First-principles data

Calculations on As on Si's site at the perfect 60° dislocation in Si (space group Fd-3m) (Burgers vector 1/2⟨110⟩, line along ⟨110⟩, glide plane (111), core structure: glide set, with a 5/7 ring and its core atoms paired along the line, one defect per 15.4 Å of line) with DFT (r2SCAN) yield a shortest interatomic distance from As in the bulk crystal (charge state +1) of 2.42 Å and a q_Löwdin(As), bulk, defect charge +1 of 0.04 e.